With r2SCAN+rVV10, we obtain for C8H7BrO3 (P21/c) an electrons per atom (filled shells, C 2p) of 2.6, a band centre from the valence band top (filled shells, C 2p) of -5.25 eV, an electrons per atom (filled shells, H 1s) of 0.6, a band centre from the valence band top (filled shells, H 1s) of -5.93 eV, an electrons per atom (filled shells, O 2p) of 4.5 and a band centre from the valence band top (filled shells, O 2p) of -4.51 eV. With r2SCAN+U, we obtain for GaAlVF₆ (P312) a gap slope with pressure of 154 meV/GPa, a calculated gap slope with log volume of -5.71 eV, a calculated least direct gap slope with log volume of -5.82 eV, a log moment slope with log volume of 0.00 and a hydrostatic bulk modulus of 37.2 GPa. Calculations on NH₄NiGa₂(PO₄)₃·2H₂O (C2/c) with r2SCAN+U yield a volume of 9.8 Å³ per atom. With r2SCAN, we obtain for PdPt₇Si₂ (I4/mmm) a permittivity at 633 nm (ε1) of -8.0 and a permittivity at 633 nm (ε2) of 18. Calculations on Pd₅In (C2/m) with r2SCAN yield a unscreened plasma energy of free electrons of 4.89 eV, a least unscreened plasma energy over polarisations of 4.21 eV, a plasmonic quality −ε1/ε2 at 633 nm of 0.52, a sunlight absorbed by an opaque piece of 33 %, a daylight through a 10 nm film of 27 % and a width of hyperbolic range of 0.00 eV. Calculations on LaFe (R-3m) with r2SCAN+rVV10 yield a permittivity at 633 nm (ε1) of -1.8 and a permittivity at 633 nm (ε2) of 22. Calculations on MgV₄O₁₀ (Pm) with r2SCAN+U yield an elastic constant (C46) of -6.4 GPa. With r2SCAN, we obtain for CuAg₂Zn₅ (I4/mmm) a permittivity at 633 nm (ε1) of -14 and a permittivity at 633 nm (ε2) of 16.